harmonic transition-state theory on rev-vdW-DF2 predicts that the reaction Ru(C2H5)Cp(CO)2* → Ru(CH3CH)Cp(CO)2* + H* on Ru(10-15) precovered with 11.8 H per nm² (surface cell area 1.69 nm²) (remark: this method missed its lab check on clean surfaces' barriers; may be too fast, as any rise to the separated fragments isn't counted) has a log10 of the forward rate constant in s⁻¹ at 200 °C of 13.0, a log10 of the forward rate constant in s⁻¹ at 300 °C of 13.1, a log10 of the forward rate constant in s⁻¹ at 400 °C of 13.1 and a base-10 logarithm of the reaction probability per incident gas molecule at 300 °C, if not blocked by the layer of 0.0.
harmonic transition-state theory on optB88-vdW//rev-vdW-DF2 gives the reaction Co(tmeda)Cl* → CoCl* + tmeda* on Co/Si-terminated CoSi(100) (tmeda: tetramethylethylenediamine) (remark: the same calculation in rev-vdW-DF2 missed its lab check on barriers) a log10 of the forward rate constant in s⁻¹ at 200 °C of 7.7, a log10 of the forward rate constant in s⁻¹ at 300 °C of 8.7, a log10 of the forward rate constant in s⁻¹ at 400 °C of 9.5 and a log10 of the reverse rate constant in s⁻¹ at 300 °C, per site at unit coverages of 8.8.
harmonic transition-state theory on rev-vdW-DF2 gives H₂O* dissociation to OH* and H* on the Mo(110) surface with 2.3 preadsorbed EtCp ligands per nm² (surface cell area 1.75 nm²) (remark: this method missed its lab check on clean surfaces' barriers) a log10 of the forward rate constant in s⁻¹ at 200 °C of 12.2, a log10 of the forward rate constant in s⁻¹ at 300 °C of 12.3, a log10 of the forward rate constant in s⁻¹ at 400 °C of 12.4 and a log10 of the reverse rate constant in s⁻¹ at 300 °C, per site at unit coverages of -1.7.
harmonic transition-state theory on r²SCAN+rVV10//rev-vdW-DF2 gives the dissociation of adsorbed SiI into adsorbed I and Si on the Co/Si-terminated CoSi₂(110) surface (remark: the same calculation in rev-vdW-DF2 missed its lab check on barriers) a log10 of the forward rate constant in s⁻¹ at 200 °C of 7.0, a log10 of the forward rate constant in s⁻¹ at 300 °C of 8.0, a log10 of the forward rate constant in s⁻¹ at 400 °C of 8.7 and a log10 of the reverse rate constant in s⁻¹ at 300 °C, per site at unit coverages of 8.5.
harmonic transition-state theory on RPBE//rev-vdW-DF2 gives the bond scission of adsorbed CH₂CH(CH₂)O that gives CH₂CHCH₂* and O* on platinum (111) a log10 of the forward rate constant in s⁻¹ at 200 °C of -0.3, a log10 of the forward rate constant in s⁻¹ at 300 °C of 2.1, a log10 of the forward rate constant in s⁻¹ at 400 °C of 3.8 and a log10 of the reverse rate constant in s⁻¹ at 300 °C, per site at unit coverages of 0.5.
harmonic transition-state theory on optB88-vdW//rev-vdW-DF2 predicts that the reaction Rh(C2H4)2(acac)* → Rh(C2H4)(acac)* + C2H4* on Rh(111) precovered with 1.3 acac per nm² (1.57 nm² cell, acac: acetylacetonate) (remark: the same calculation in rev-vdW-DF2 missed its lab check on clean surfaces' barriers; DFT didn't follow the whole path; may be too fast, as any rise to the separated fragments isn't counted) has a log10 of the forward rate constant in s⁻¹ at 200 °C of 7.5, a log10 of the forward rate constant in s⁻¹ at 300 °C of 8.5, a log10 of the forward rate constant in s⁻¹ at 400 °C of 9.2 and a base-10 logarithm of the reaction probability per incident gas molecule at 300 °C, if not blocked by the layer of 0.0.
harmonic transition-state theory on RPBE//rev-vdW-DF2 gives the reaction SiCH3* → CH3* + Si* on Al/Cu-terminated θ-CuAl2(101) a log10 of the forward rate constant in s⁻¹ at 200 °C of 0.7, a log10 of the forward rate constant in s⁻¹ at 300 °C of 2.7, a log10 of the forward rate constant in s⁻¹ at 400 °C of 4.1 and a log10 of the reverse rate constant in s⁻¹ at 300 °C, per site at unit coverages of 4.4.
harmonic transition-state theory on optB88-vdW//rev-vdW-DF2 gives the reaction CH3CH2OH* + Cl* → CH3CH2O* + HCl* on Ir(111) precovered with 7.8 Cl per nm² (1.03 nm² cell) (remark: the same calculation in rev-vdW-DF2 missed its lab check on clean surfaces' barriers; the layer rearranges into a higher form than its reference, and a lower one may exist; the barrier may be too high, as the path starts above the reactants' lowest state; the search may have missed a lower arrangement of the layer) a log10 k_fwd (s⁻¹ per site, unit coverages) at 200 °C of -1.0, a log10 k_fwd (s⁻¹ per site, unit coverages) at 300 °C of 1.5, a log10 k_fwd (s⁻¹ per site, unit coverages) at 400 °C of 3.2 and a log10 of the reverse rate constant in s⁻¹ at 300 °C, per site at unit coverages of 7.7.
harmonic transition-state theory on rev-vdW-DF2 gives the splitting of surface-bound SiHCl into surface-bound SiH and one chlorine adatom on the nickel/silicon-terminated (010) face of NiSi (b the shortest axis, c the longest) (remark: this method missed its lab check on barriers; the saddle is mainly another motion than the bond's breaking) a log10 of the forward rate constant in s⁻¹ at 200 °C of 8.2, a log10 of the forward rate constant in s⁻¹ at 300 °C of 9.0, a log10 of the forward rate constant in s⁻¹ at 400 °C of 9.6 and a log10 of the reverse rate constant in s⁻¹ at 300 °C, per site at unit coverages of 7.2.
harmonic transition-state theory on optB88-vdW//rev-vdW-DF2 gives the reaction SiH3Cl* → SiH2Cl* + H* on Ru/Si-terminated CsCl-type RuSi(110) precovered with 7.2 Cl per nm² (0.97 nm² cell) (remark: the same calculation in rev-vdW-DF2 missed its lab check on clean surfaces' barriers; the layer rearranges into a higher form than its reference, and a lower one may exist; the surface itself rearranges) a log10 of the forward rate constant in s⁻¹ at 200 °C of 10.5, a log10 of the forward rate constant in s⁻¹ at 300 °C of 11.0 and a log10 of the forward rate constant in s⁻¹ at 400 °C of 11.3.
harmonic transition-state theory on RPBE//rev-vdW-DF2 gives the reaction ZrCpCl* → Zr(Cp)* + Cl* on Al-terminated D023-ZrAl3(110) a log10 of the forward rate constant in s⁻¹ at 200 °C of 8.2, a log10 of the forward rate constant in s⁻¹ at 300 °C of 9.0, a log10 of the forward rate constant in s⁻¹ at 400 °C of 9.6 and a log10 of the reverse rate constant in s⁻¹ at 300 °C, per site at unit coverages of 6.7.
harmonic transition-state theory on RPBE//rev-vdW-DF2 predicts that the reaction MoI* → Mo* + I* on Mo/Si-terminated tetragonal MoSi2(110) has a log10 of the forward rate constant in s⁻¹ at 200 °C of 5.3, a log10 of the forward rate constant in s⁻¹ at 300 °C of 6.6, a log10 of the forward rate constant in s⁻¹ at 400 °C of 7.5 and a log10 of the reverse rate constant in s⁻¹ at 300 °C, per site at unit coverages of 11.5.